First-principles data

amorphous In-Ga-Zn oxide (In:Ga:Zn = 5:1:6), In atom (bonded to 5 O; 2.71 Å from the defect) at an O vacancy (charge 0; the missing O was bonded to 1 In, 1 Ga and 1 Zn; nearest metals Zn at 1.5 Å, Ga at 1.7 Å, In at 2.7 Å, Zn at 3.2 Å and Zn at 3.4 Å)
functional: LAK on r²SCAN geometries
remark: such values missed their lab check, which had only other elements; a learned potential made the glass; it may ionize in a larger cell
quadrupole coupling C_Q of ¹¹⁵In: 246 MHz

the gas-phase reaction CH3CH2I → C2H5 + I
functional: a collision-limit estimate on CCSD(T)//PBE0-D3(BJ) with Lindemann falloff
remark: not checked against measurements
log10 of an upper bound on the rate constant in s⁻¹ (300 °C, in 100 Pa of N2): -5.8

single Cu atom on Se-deficient freestanding monolayer 1H-WSe2, one Se atom removed from the top surface
functional: r²SCAN+rVV10
remark: not checked against measurements; the path crosses beside the opening
barrier to pass through the sheet from where it lands (from above): 3.59 eV
barrier to pass through the sheet from where it lands (from below): 1.94 eV

polar o-phase (Pca21) ZrO2 (011) film with 8 layers of metal ions and vacuum on both sides, polar axis along c, 1 HCl adsorbed on each surface per 38 Å² cell
functional: r²SCAN+rVV10
remark: not checked against measurements; it may have no barrier to the lower form; only metastable
mean bond length in cation layer 1 (counted from the polarization's positive face): 2.140 Å
mean bond length in cation layer 2 (counted from the polarization's positive face): 2.156 Å
mean bond length in cation layer 3 (counted from the polarization's positive face): 2.126 Å
mean bond length in cation layer 4 (counted from the polarization's positive face): 2.133 Å
mean bond length in cation layer 5 (counted from the polarization's positive face): 2.129 Å
mean bond length in cation layer 6 (counted from the polarization's positive face): 2.134 Å

bare Cu(100), ordered monolayer of the phosphonic acid C6H7O3P (R-PO(OH)2 → RPO3H* + ½ H2, R = phenyl)
functional: BEEF-vdW on rev-vdW-DF2 geometries
remark: not checked against measurements; a small difference, which magnifies errors; at one density or more, a proton has passed between the heads, so the equation gives their average form
reaction energy per added molecule (on going from 4.51 to 5.26 per nm², negative if favourable): 2.3 eV

F-atom loss on electron ionization of gaseous C2F5I (products: CF3CFI⁺ + F + 2 e⁻), parent molecule: pentafluoroiodoethane
functional: CCSD(T)//ωB97X-D3(BJ)
thermochemical threshold energy at 0 K: 13.41 eV

dissociative electron ionisation of isolated MgBr(OH) (products: MgBr, OH⁺, 2 e⁻)
functional: PBE0-D3(BJ)//ωB97X-D3(BJ)
remark: not checked against measurements
thermochemical threshold energy at 0 K: 17.31 eV

adlayer of cod on Al-terminated θ-CuAl2(001), 1.83 nm² cell, cod: 1,5-cyclooctadiene
functional: rev-vdW-DF2
work function (2.2 per nm²): 4.24 eV
mean Bader charge per adsorbate (2.2 per nm²): -1.30 e
work function (2.7 per nm²): 4.33 eV
mean Bader charge per adsorbate (2.7 per nm²): -1.28 e
work function (3.3 per nm²): 4.30 eV
mean Bader charge per adsorbate (3.3 per nm²): -1.26 e

rutile O2Ti (P42/mnm), point defect Mn_Ti
functional: HSE06
remark: this charge state isn't settled
distance from the Mn atom to its nearest neighbour, O (charge +3): 1.84 Å
displacement of the Mn atom from the lattice site (charge +3): 0.07 Å
distance from the Mn atom to its nearest neighbour, O (charge +2): 1.87 Å
displacement of the Mn atom from the lattice site (charge +2): 0.01 Å
distance from the Mn atom to its nearest neighbour, O (charge 0): 1.90 Å
displacement of the Mn atom from the lattice site (charge 0): 0.00 Å

gas-phase reaction InH3(NCMe) → InH3 + MeCN, NCMe: acetonitrile
functional: ωB97M-V//PBE0-D3(BJ)
remark: this method missed its lab check
bond dissociation enthalpy at 298 K: 50.3 kJ/mol
Gibbs energy of reaction at 298 K and 1 bar: 18 kJ/mol
Gibbs energy of reaction at 500 K and 1 bar: -7 kJ/mol
Gibbs energy of reaction at 700 K and 1 bar: -31 kJ/mol

A-La2O3, point defect Pd_i
functional: r²SCAN with HSE06 band edges
remark: a lower state may be missing; less sure for a partly filled d or f shell; r2SCAN misplaces the host's 4f levels; a charge may not be stable; the host's gap may be too narrow
transition level above valence band (+3/+2): 1.20 eV
transition level below conduction band (+3/+2): 4.08 eV

aqueous-phase deprotonation step [Ta(C3H2O4)(OH)3(H2O)] → [TaO(C3H2O4)(OH)2(H2O)]⁻ + H⁺, ligand, in any protonation state: malonate
functional: ωB97M-V/SMD//B3LYP-D4 with 12 explicit outer waters
remark: this method missed its lab check; the method's mean absolute error on like measurements is 1.6 log units
pKa at 25 °C: 2.1
standard Gibbs energy of reaction at 25 °C: 12.1 kJ/mol

the aqueous cleavage of the Si-Ge bond of Si(GeH3)(OH)2-GeH3 (a cluster model of SiGe) by H2F3⁻, 3 further explicit waters, etchant at 1 mol/L, associative path
functional: ωB97M-V/SMD//B3LYP-D4
remark: this method missed its lab check
electronic energy of the third intermediate relative to the separated reactants (with the bond broken and a new group on the center): -41.8 kJ/mol
electronic energy of the fourth transition state relative to the separated reactants (5 H transfers): -23.4 kJ/mol
electronic energy of the product complex relative to the separated reactants: -161.5 kJ/mol

ferroelectric orthorhombic HfO2, point defect O_i, charge -1, spin 1/2, about C1 symmetry, nucleus: O with 3 Hf at 2.01 to 2.22 Å, 3.93 Å from the atom with the most spin
functional: HSE06
remark: this charge is never the stable one; the electron may be partly the host's own
principal ¹⁷O hyperfine value (smallest in size): 0.90 MHz
principal ¹⁷O hyperfine value (middle in size): 1.01 MHz
principal ¹⁷O hyperfine value (largest in size): -8.56 MHz
core-polarization part of the isotropic ¹⁷O hyperfine coupling: 2.40 MHz

gas-phase reaction W(NEt2)6 → W(NHEt)(NEt2)5 + C2H4
functional: ωB97M(2)//PBE0-D3(BJ)
remark: not checked against measurements
reaction enthalpy at 298 K: 50.1 kJ/mol

fcc Ir Σ3(111)[1-10] symmetrical tilt grain boundary with F solute, one impurity atom per 0.77 nm²
functional: r2SCAN
remark: only its sign was checked against measurements
Rice-Wang change in the work of separation per solute atom (negative if embrittling) (solute left where the cleavage finds it): -2.55 eV
change in the work of separation per area (solute left where the cleavage finds it): -0.53 J/m²

Ga_Nb defect 0.7 Å beneath the Si-terminated (10-12) surface of NbSi2
functional: r²SCAN+rVV10 on rescaled rev-vdW-DF2 geometries
remark: the same calculation in rev-vdW-DF2 missed its lab check on pure metals
substitution energy (Ga taken from gaseous GaH3 minus 3/2 H2, Nb returned to solid Nb): 0.18 eV
segregation energy (from the like site 4.1 Å deep, negative if this site is favored): -2.45 eV

antipolar HfO2 (orthorhombic, Pbca, No. 61) with site occupancies of 6.25% Al (cation) and 3.12% F (anion), 0 GPa, Hf30Al2O62F2 quasirandom supercell, single configuration
functional: HSE06 on r²SCAN+rVV10 geometries
remark: not checked against measurements
calculated band gap (counting any defect levels): 5.9 eV

gas-phase ion-pair formation e⁻ + SiH3(NsBu2) → SiH2(NsBu2)⁺ + H⁻ + e⁻
functional: ωB97M-V//ωB97X-D3(BJ)
remark: not checked against measurements
thermochemical threshold energy at 0 K: 8.88 eV

otherwise H-passivated Si(001)-2×1 surface, reaction PH2* + H* → PH* + H2(g) (elimination from an adsorbed fragment; the group's H leaves with the other site's H, and its P atom bonds to that site) at neighbouring atoms of two dimers in one row (Ge-PH2 and Ge-H), surface supercell of 2.36 nm²
functional: transition-state theory on rev-vdW-DF2//r²SCAN+rVV10
remark: not checked against measurements; a spin crossing wasn't calculated
log10 of the rate constant of crossing the barrier in s⁻¹ (400 °C): 0.3
log10 of the rate constant of crossing the barrier in s⁻¹ (600 °C): 3.7
log10 of the rate constant of crossing the barrier in s⁻¹ (800 °C): 5.9
log10 of the rate constant of crossing the barrier in s⁻¹ (1000 °C): 7.4

polar orthorhombic HfO2 (space group Pca2_1) with 6.25% of the cations replaced by Mg and 12.5% by Ta, 0 GPa, Hf26Ta4Mg2O64 quasirandom supercell, single configuration
functional: r²SCAN+rVV10
mean Bader charge of Ta: 3.03 e
mean Bader charge of Hf: 2.73 e
mean Bader charge of Mg: 1.78 e
mean Bader charge of O: -1.35 e

Ge–H bond cleavage by F⁻ in the germanium cluster model GeH(GeH3)2–H in aqueous solution, explicit solvation by 6 extra waters, 1 molar etchant, direct channel, not via an adduct
functional: LC-ωPBE-D3(BJ)/SMD//B3LYP-D4
remark: this method missed its lab check
Gibbs energy of the reactant complex relative to the separated reactants (25 °C): 18.4 kJ/mol
Gibbs energy of the transition state relative to the separated reactants (Ge-F forms, Ge-H breaks and H transfer, 25 °C): 163.5 kJ/mol
Gibbs energy of the product complex relative to the separated reactants (25 °C): 48.9 kJ/mol

clean (100)-oriented TiN surface, reaction [C2H5O]* + MoF6 → F* + [C2H5O]MoF5 at a full inhibitor layer of ethanol (bound by EtOH → C2H5O* + ½ H2; 6.7 per nm²), supercell area of 1.78 nm²
functional: rev-vdW-DF2//r²SCAN+rVV10
remark: not checked against measurements; from a constrained structure, not a true saddle; its electronic state is in doubt; the adsorbed precursor is ionized, so this holds only at about one per cell
activation barrier (from the adsorbed state): 1.67 eV

hexagonal B2Ir3Lu (P6/mmm), structure optimized with r2SCAN
functional: PBEsol + Boltzmann transport with a constant mean free path
remark: not checked against measurements
transverse orbital magnetoresistance Δρ/ρ (averaged over three axes, with field times mean free path at 100 T nm): 2.0 %
transverse orbital magnetoresistance Δρ/ρ (averaged over three axes, with field times mean free path at 1000 T nm): 47 %
longitudinal orbital magnetoresistance Δρ/ρ (averaged over three axes, with field times mean free path at 100 T nm): 0.90 %
longitudinal orbital magnetoresistance Δρ/ρ (averaged over three axes, with field times mean free path at 1000 T nm): 14 %

amorphous In-Ga-Zn oxide (In:Ga:Zn = 1:1:2), O atom (bonded to 2 In and 2 Zn at 1.95 to 2.13 Å), defect-free, quenched sample 1
functional: HSE06 on r²SCAN geometries
remark: such values missed their lab check; a learned potential made the glass
quadrupole coupling C_Q of ¹⁷O: 2.17 MHz

bare (110) face of molybdenum, reaction [C4H10O3P]* + Ru(tmm)(CO)3 → [C4H10O3P]Ru(tmm)(CO)2* + CO (Ru(tmm)(CO)3 = tricarbonyl(trimethylenemethane)ruthenium) at a full inhibitor layer of butylphosphonic acid (bound by BuPO3H2 → PC4H10O3* + ½ H2; 5.9 per nm²), less one molecule per cell,, supercell area 1.54 nm², p_gas = 10 Pa
functional: transition-state theory on optB88-vdW//r²SCAN+rVV10
remark: not checked against measurements; from a constrained structure, not a true saddle; the reference layer relaxed to a lower form; with estimated vibrations
Arrhenius activation energy of the reaction from the adsorbed state (250 °C): 4.97 eV
log10 of the rate constant of the reaction from the adsorbed state in s⁻¹ (250 °C): -37.1
log10 of the reaction probability per collision (250 °C): -50.4

β-N4Si3 (P63/m), point defect Sb_N, N sublattice position coordinated by 3 Si atoms, mean separation 1.74 Å, total spin magnetization 0 μB (charge state +2), 1 μB (charge state +1), metastable state of the +2 defect
functional: HSE06
remark: it has rearranged away from the named sites; one charge is never the lowest (negative U); such barriers missed their lab check, and real ones can be far lower
Marcus capture barrier (electron capture at charge +2): 1.34 eV
classical capture barrier from the configuration-coordinate curves (hole capture at charge +1): 0.11 eV
Marcus capture barrier (hole capture at charge +1): 0.11 eV

gas-phase reaction Al2H2(CH3)4 → 2 AlH(CH3)2
functional: optB88-vdW//PBE0-D3(BJ)
remark: not checked against measurements
dissociation enthalpy at 298 K: 138.8 kJ/mol

gas-phase reaction MoO2Br2 + Si(NH2)(OSiH3)3 → MoO(NHSi(OSiH3)3)(OH)Br2, second reactant: a molecular model of an amino group on oxide; surface modeled: silicon oxynitride
functional: r²SCAN-D4//ωB97X-D3(BJ)
remark: not checked against measurements; another of the model's groups binds in the highest saddle, which may lie too low
activation enthalpy at 298 K (from separated reactants, singlet path): 73.0 kJ/mol

wurtzite GaN with Li on 12.5% of the cation sites and Hf on 25% of the cation sites, stress-free, one quasi-random Ga30Hf12Li6N48 cell
functional: r²SCAN+rVV10
remark: not checked against measurements
static permittivity perpendicular to c (at fixed strain): 10.58
static permittivity along c (at fixed strain): 16.83

hexagonal IrSnZr (P-62c), structure optimized with r2SCAN
functional: HSE06 + Boltzmann transport with a constant mean free path
remark: the same calculation in r2SCAN missed its lab check; so anisotropic that a polycrystal's value can lie far from the mean
apparent carrier density from the size of the mean Hall coefficient at 295 K: 0.405 ×10²² cm⁻³
Hall mobility at 295 K per nm of mean free path: 3.85 cm²/(V s)

the gas-phase dissociation MoCl3(NCMe)2 → MoCl3(NCMe) + MeCN, NCMe: acetonitrile
functional: B2GP-PLYP-D3(BJ)//ωB97X-D3(BJ)
remark: not checked against measurements
bond dissociation energy at 0 K: 1.14 eV